First-principles data

## monoclinic Sr2Ca2I3Br5 (Cm, monoclinic)
DFT (r2SCAN) results
remark: doubtful: it includes the strain energy of another functional's geometry
enthalpy of mixing ΔH_mix from the P2/m end members SrCaI4 and SrCaBr4: 0.634 meV/atom

## monoclinic SrCaI3Br (C2/m, monoclinic)
DFT (LDA) results
remark: doubtful: it includes the strain energy of another functional's geometry
enthalpy of mixing ΔH_mix from the P2/m end members SrCaI4 and SrCaBr4: 2.398 meV/atom